{"formula": "ferroelectric orthorhombic HfO2", "case": "La–Y defect pair (LaHf–YHf), charge -1, spin 1/2, about C1 symmetry, nucleus: Y with 7 O at 2.14 to 2.40 Å, part of the defect, 2.23 Å from the atom with the most spin", "xc": "DD-PBE0 on HSE06 geometries", "remark": "this charge is never the stable one; the electron may be partly the host's own", "local spin population from Voronoi analysis [electrons]": -0.006}